{"compound": "Mn5Fe2H12", "space_group": "#146", "method": "r²SCAN", "highest magnetic moment on any atom [μ_B]": 3.71, "volume magnetization μ0M [T]": 0.39, "magnitude of the spin polarization at the Fermi level [%]": 19, "energetic preference for ferromagnetism over the lowest-lying alternative ordering [meV per magnetic atom]": -110}